Q: What does HISS+SOC give for Pt3Mg (Pm-3m) (remark: without LO-TO splitting)?
A: The top zone-centre optical mode is 286 1/cm.

Q: What does DFT-PBEsol give for BaSrLa2Au8 (Immm) (remark: without LO-TO splitting)?
A: The top zone-centre optical mode is 135 1/cm.

Task: estimate the DFT-r2SCAN result for Ti2AlN (P63/mmc) (-2% uniaxial strain along [1-100]) (remark: without LO-TO splitting).
Answer: top zone-centre optical mode 625 1/cm

Q: What does DFT-r2SCAN give for disilicon dinitride oxide (Cmc21) (+4.5% biaxial strain in the (001) plane) (remark: without LO-TO splitting)?
A: The top zone-centre optical mode is 979 1/cm.

Task: estimate the DFT-PBEsol result for LaYV2O8 (I-4) (-1% biaxial strain in the (100) plane) (remark: without LO-TO splitting).
Answer: top zone-centre optical mode 838 1/cm

Q: What does DFT-PBEsol give for CaAg4P2 (Cmmm) (remark: without LO-TO splitting)?
A: The top zone-centre optical mode is 399 1/cm.

Task: estimate the DFT-r2SCAN result for MgZnCd2Te4 (Cm) (+1.5% biaxial strain in the (010) plane) (remark: without LO-TO splitting).
Answer: top zone-centre optical mode 253 1/cm

Q: What does DFT-PBEsol give for SrMgCu2Si2 (P-3m1) (remark: without LO-TO splitting)?
A: The top zone-centre optical mode is 310 1/cm.

Task: estimate the DFT-PBEsol result for NaYOsH6 (F-43m) (at 4 GPa) (remark: without LO-TO splitting).
Answer: top zone-centre optical mode 1981 1/cm

Q: What does DFT-PBEsol give for CdHg2Zn2Se5 (I-4m2) (remark: without LO-TO splitting)?
A: The top zone-centre optical mode is 212 1/cm.

Task: estimate the DFT-HSE06 result for GaAl3P3Sb (Cm) (at 1 GPa) (remark: without LO-TO splitting).
Answer: top zone-centre optical mode 435 1/cm

Task: estimate the PET-OMAD-S (machine-learned potential) result for Cs2LiInF6 (P-3m1) (remark: without LO-TO splitting).
Answer: top zone-centre optical mode 503 1/cm